According to HSEsol, Sn2SeSTe2 (Pm) (remark: doubtful: it includes the strain energy of another functional's geometry) has a ΔE_mix vs. P21/m SnSTe and P21/m SnSeTe of 1.767 meV atom⁻¹. At the HSE06 level, ordered SnSe0.75S0.25Te (Cm, #8) (remark: doubtful: it includes the strain energy of another functional's geometry) shows a ΔE_mix vs. P21/m SnSTe and P21/m SnSeTe of 0.390 meV atom⁻¹.